Calculated properties

bare Co(0001), bis(ethylcyclopentadienyl)ruthenium adsorbed on a full inhibitor layer of butanal (bound by butanal → C4H7O* + ½ H2; 6.1 per nm²), 1.47 nm² cell by r2SCAN+rVV10 (remark: not checked against measurements) → adsorption energy for molecular (undissociated) adsorption, negative if favorable -0.51 eV
clean Ru(0001) surface, surface Ru atom (bonded to 9 Ru, and to Cl of the adsorbate; level with the adsorbate-free surface's top heavy atom; one of 3 alike) beside reacted SiCl2 (split into ClSi (on Ru) and Cl (on Ru)), adsorbed at an areal density of 0.99/nm² by r2SCAN on r2SCAN+rVV10 geometries (remark: other products may be lower) → Ru Bader charge (ground state) 0.08 e, atoms-in-molecules (AIM) charge on Ru with the core vacancy present and its charge counted -0.20 e
reduced-density amorphous InGaZnO4 (ρ = 5.24 g cm⁻³), Zn atom (bonded to 4 O; to 3 O without the defect; 3.80 Å from the defect) at an O vacancy holding two H (charge 0; as two H on metals; the missing O was bonded to 1 In, 1 Ga and 1 Zn; nearest metals Ga at 1.7 Å, Zn at 1.8 Å, In at 2.7 Å, Zn at 2.8 Å and In at 3.5 Å) by HSE06 on r2SCAN geometries (remark: such values missed their lab check; a learned potential made the glass) → ⁶⁷Zn NMR quadrupolar coupling parameter C_Q 24.8 MHz
SiO2 on the polar faces of GaN, Ga atom (bonded to 3 O at 1.80 to 1.83 Å and 1 N at 1.98 Å; 1.2 Å into the amorphous SiO2 from the interface at the N face (000-1) of GaN) in a stack by PBEsol ΔSCF on HSE06 geometries (remark: atoms' shifts narrowly missed their lab check; one small model of the interface; includes this model's interface dipole) → Ga 2p binding energy shift relative to the average inside the GaN layer 0.21 eV, initial-state component of the gallium 2p chemical shift from the mean peak position inside the GaN -0.67 eV, final-state contribution to the Ga 2p core-level shift relative to the mean line inside the GaN 0.88 eV